DFT results

Q: What does derived from a search for surface states (r2SCAN+rVV10) give for TlGeCl3 (space group P2_1/m) (remark: may differ on a face or cut of like energy)?
A: The surface band gap as a percentage of the bulk gap at the semi-local level is 100 %.

Task: estimate the derived from a search for surface states (r2SCAN+rVV10) result for Ag2BeSiSe2S2 (space group P1) (remark: may differ on a face or cut of like energy; a learned potential puts a cut that couldn't be used 0.12 J/m² lower).
Answer: surface band gap as a percentage of the bulk gap at the semi-local level 95 %

Task: estimate the derived from a search for surface states (r2SCAN) result for InPO4 (space group Pmn2_1).
Answer: surface band gap as a percentage of the bulk gap at the semi-local level 86 %

Task: estimate the derived from a search for surface states (r2SCAN) result for CuAlTe2 (space group Pmc21).
Answer: surface band gap as a percentage of the bulk gap at the semi-local level 100 %

Q: What does derived from a search for surface states (r2SCAN) give for B1 SrO?
A: The surface band gap as a percentage of the bulk gap at the semi-local level is 79 %.

Task: estimate the derived from a search for surface states (r2SCAN+rVV10) result for CdZn4Te5 (cadmium zinc telluride) (space group P3m1) (remark: may differ on a face or cut of like energy).
Answer: surface band gap as a percentage of the bulk gap at the semi-local level 100 %

Q: What does derived from a search for surface states (r2SCAN) give for BaGeSiO5 (space group P2_12_12_1)?
A: The surface band gap as a percentage of the bulk gap at the semi-local level is 99 %.

Task: estimate the derived from a search for surface states (r2SCAN+rVV10) result for BaIn2Te4 (space group Cccm) (remark: may differ on a face or cut of like energy).
Answer: surface band gap as a percentage of the bulk gap at the semi-local level 100 %

Q: What does derived from a search for surface states (r2SCAN+rVV10) give for Zn2Al2Te5 (zinc aluminum telluride) (space group C2) (remark: may differ on a face or cut of like energy)?
A: The surface band gap as a percentage of the bulk gap at the semi-local level is 99 %.

Q: What does derived from a search for surface states (r2SCAN) give for GaAl2Si2As3 (space group Pmn21)?
A: The surface band gap as a percentage of the bulk gap at the semi-local level is 78 %.

Q: What does derived from a search for surface states (r2SCAN+rVV10) give for Cd2ZnTe3 (cadmium zinc telluride) (space group Cc) (remark: may differ on a face or cut of like energy)?
A: The surface band gap as a percentage of the bulk gap at the semi-local level is 100 %.

Q: What does derived from a search for surface states (r2SCAN) give for BaSr3Ti4O12 (barium strontium titanium oxide) (space group I4mm) (remark: may differ on a face or cut of like energy; a learned potential puts a cut that couldn't be used 0.16 J/m² lower)?
A: The surface band gap as a percentage of the bulk gap at the semi-local level is 95 %.

Task: estimate the derived from a search for surface states (r2SCAN+rVV10) result for Si2O3Cl2 (space group I-42d).
Answer: surface band gap as a percentage of the bulk gap at the semi-local level 99 %

Q: What does derived from a search for surface states (r2SCAN+rVV10) give for Ca2BiBr (space group I41/amd) (remark: a narrow gap among heavy atoms, without spin-orbit coupling)?
A: The surface band gap as a percentage of the bulk gap at the semi-local level is 99 %.

Task: estimate the derived from a search for surface states (r2SCAN) result for Mg2Be4GaAl3N8 (space group P-3m1).
Answer: surface band gap as a percentage of the bulk gap at the semi-local level 94 %

Task: estimate the derived from a search for surface states (r2SCAN) result for InAlP2 (indium aluminum phosphide) (space group I-42d) (remark: may differ on a face or cut of like energy).
Answer: surface band gap as a percentage of the bulk gap at the semi-local level 84 %